Computed values

Formula, System, Theory, Remark, Result
amorphous InGaZnO4 of low density (5.24 g/cm³), "O atom (neighbours Zn at 1.97 Å (which has 4 O), Zn at 1.99 Å (4 O), In at 2.15 Å (4 O), In at 2.20 Å (6 O); 2.56 Å from the defect) at an O vacancy holding one H (charge +1; as H on metal; the missing O was bonded to 2 In and 1 Zn; nearest metals In at 2.0 Å, In at 2.1 Å, Zn at 2.2 Å, Zn at 3.1 Å and Ga at 3.2 Å)", HSE06 ΔSCF on r2SCAN geometries, "not checked against measurements; a learned potential made the glass; without the cell's charged background, about 0.2 eV higher per unit of positive charge", core-level O 1s binding-energy shift (relative to its element's mean in the defect-free film) 0.09 eV
low-cristobalite SiO2(101) (single-silanol coverage: 4.9 nm⁻²), "band of the Si-O stretch of OH bonded to Si (mixed with the bend of OH bonded to Si; motion of the slab's own bonds; the lower in wavenumber of 2 such; 7 modes per cell), 1.6 nm² cell", r2SCAN+rVV10, not checked against measurements, "infrared intensity (per cell, field normal to the surface) 21 km/mol"